DFT results

Formula & Space group & Functional & Remark & net magnetization [μB per atom] & experiment \\
\hline
orthorhombic perovskite CaVO₃ & - & hybrid DFT (HSE06) & - & 0.0 & - \\
CeHf7O16 & P1 & DFT (r2SCAN) & - & 0.0 & - \\
Cu₁₂GaSi₃ & P4/mmm & DFT (r2SCAN) & - & 0.0 & - \\
TiV7 & R-3m & DFT (r2SCAN) & - & 0.0 & - \\
Ag₂₄ReP₂₃S₂₄ & Cm & DFT (r2SCAN) & the magnetic order is undecided & 0.0 & - \\
L12 FePd₃ & Pm-3m & DFT (r2SCAN) & - & 1.1 & saturation moment per atom 1.09 μB (Cu3Au type, 0 K, ordered state) \\
TiTaSi & Fddd & revTPSS & - & 0.0 & - \\
Y₁₂Cu₅In & Immm & DFT (r2SCAN) & - & 0.0 & - \\
SnNbS₂ & P6₃/mmc & DFT (r2SCAN) & - & 0.0 & - \\
CaRu₂Ge₂ & I4/mmm & DFT (r2SCAN) & - & 0.0 & - \\
ZnPdPt2O6 & Cmmm & DFT (r2SCAN) & - & 0.0 & - \\
Mg₄Al₆O₁₃ & I-43m & DFT (r2SCAN) & - & 0.0 & - \\
Ba₂CaSb₂ & P2₁/c & r2SCAN+rVV10 & - & 0.0 & - \\
MnSnI4 & C2/m & r2SCAN+rVV10 & - & 0.0 & - \\
geversite (PtSb₂) & - & r2SCANh & - & 0.0 & - \\
Gd₂Te₅ & Cmcm & DFT (r2SCAN) & the magnetic order is undecided & 0.0 & - \\